Computed values

## orthorhombic PtNi3Ge4 (Pmc2_1), +4.5% [100] uniaxial strain
WC results
remark: doubtful
energy relative to the unstrained structure: 7.425 meV per atom

## cubic Te (Pm-3m), (001) plane strained biaxially by +1%
DFT-PBE results
remark: doubtful
energy relative to the unstrained structure: 2.062 meV per atom

## Cd4Hg2SeS5 (P3m1), +4.5% biaxial strain in the (11-20) plane, other dimensions held
DFT-r2SCAN results
energy relative to the unstrained structure: 39.13 meV per atom
direction-averaged in-plane stress σip (positive for tension): 4.843 GPa

## trigonal ordered In0.5Al0.5N (P3m1), +1.5% (0001) biaxial strain, out-of-plane dimension fixed
SevenNet-0 (machine-learned potential) results
energy relative to the unstrained structure: 6.897 meV per atom
direction-averaged in-plane stress σip (positive for tension): 5.357 GPa

## orthorhombic ordered W0.5Mo0.5Se2 (Pmma), (100) plane strained biaxially by +2%
PBE+D3(BJ) results
energy relative to the unstrained structure: 10.32 meV per atom
direction-averaged in-plane stress σip (positive for tension): 4.220 GPa

## monoclinic ordered Ge0.5Si2.5N4 (Pm), (100) plane strained biaxially by -1.2%
GFN1-xTB (tight binding) results
energy relative to the unstrained structure: 3.495 meV per atom
direction-averaged in-plane stress σip (positive for tension): -4.075 GPa

## 21R-SiC (R3m), +0.75% [1-100] uniaxial strain
Tersoff (force field) results
energy relative to the unstrained structure: 0.882 meV per atom
axial stress under uniaxial loading (tensile positive): 3.729 GPa

## trigonal ordered In0.5Ga0.5P0.5Sb0.5 (P3m1), +2% (0001) biaxial strain, out-of-plane dimension fixed
PET-MAD-S 1.6 (machine-learned potential) results
energy relative to the unstrained structure: 7.471 meV per atom
direction-averaged in-plane stress σip (positive for tension): 2.081 GPa

## monoclinic LaAsTe3 (P2_1/m), under uniaxial strain of +3% in the [100] direction, other dimensions fixed
MACE-MPA-0 (machine-learned potential) results
remark: doubtful: it relaxed to a cell whose proportions differ from the given one's by over 8%
energy relative to the unstrained structure: 6.764 meV per atom
axial stress under uniaxial loading (tensile positive): 2.233 GPa

## orthorhombic BaSnO3 (Imma), under uniaxial strain of +1.6% in the [001] direction, other dimensions fixed
PET-MAD-S 1.6+D3(BJ) (machine-learned potential) results
remark: doubtful
energy relative to the unstrained structure: 3.166 meV per atom
axial stress under uniaxial loading (tensile positive): 4.479 GPa

## orthorhombic Nb3W4Mo (Cmm2), (001) plane strained biaxially by +1%
PET-OMat-S (machine-learned potential) results
energy relative to the unstrained structure: 3.718 meV per atom
direction-averaged in-plane stress σip (positive for tension): 3.418 GPa

## Sc2InGaO6 (R3), -0.75% biaxial strain in the (0001) plane
DFT-PBEsol results
energy relative to the unstrained structure: 1.632 meV per atom
direction-averaged in-plane stress σip (positive for tension): -2.837 GPa